formula; symmetry; system; functional; result
MgZnSn2O6; Pm; +1% uniaxial strain along [010]; PBEsol; "a-axis length 7.017 angstrom; lattice parameter b 3.451 angstrom; lattice parameter c 9.780 angstrom; calculated density 5.941 g/cc; mean NN distance 2.035 angstrom; minimum first-shell distance around O 2.008 angstrom"
ScInGa2O6; P-3m1; -1% biaxial strain in the (0001) plane; PBEsol; "a-axis length 3.277 angstrom; lattice parameter c 12.01 angstrom; calculated density 5.877 g/cc; mean NN distance 1.975 angstrom; minimum first-shell distance around O 1.892 angstrom; longest O bond length in the first coordination shell 2.180 angstrom"
Zn2SSe; P3m1; -; PBE; "a-axis length 3.942 angstrom; lattice parameter c 6.475 angstrom; calculated density 4.607 g/cc; mean NN distance 2.389 angstrom; minimum first-shell distance around Zn 2.358 angstrom; longest Zn bond length in the first coordination shell 2.484 angstrom"
trigonal dititanium carbide; R-3m; -1% biaxial strain in the (10-10) plane; PBEsol; "a-axis length 3.060 angstrom; lattice parameter c 14.16 angstrom; calculated density 4.714 g/cc; mean NN distance 2.089 angstrom; minimum first-shell distance around Ti 2.089 angstrom; longest Ti bond length in the first coordination shell 2.102 angstrom"
Cd4Se3S; Pm-3m; -; PBEsol; "a-axis length 5.567 angstrom; calculated density 6.917 g/cc; mean NN distance 2.783 angstrom; minimum first-shell distance around Cd 2.783 angstrom; longest Cd bond length in the first coordination shell 2.783 angstrom"
TaMoS3Se; P3m1; -; PBE+D3(BJ); "a-axis length 3.259 angstrom; lattice parameter c 12.15 angstrom; calculated density 6.715 g/cc; mean NN distance 2.454 angstrom"
Mg3N2O8; P2_1/c; -2% uniaxial strain along [001]; PBE; "a-axis length 4.665 angstrom; lattice parameter b 8.465 angstrom; lattice parameter c 8.420 angstrom; calculated density 2.711 g/cc; mean NN distance 1.530 angstrom; minimum first-shell distance around Mg 1.993 angstrom"
ZrCuSi2; P4/nmm; -3% biaxial strain in the (001) plane; r2SCAN; "a-axis length 3.577 angstrom; lattice parameter c 9.384 angstrom; calculated density 5.835 g/cc; mean NN distance 2.495 angstrom; minimum first-shell distance around Cu 2.372 angstrom; longest Cu bond length in the first coordination shell 2.529 angstrom"